At the mBEEF level, BrCl3Fr3Rb (#38) (remark: doubtful) shows an orientationally averaged effective hole mass (harmonic average) of 2.108 mₑ.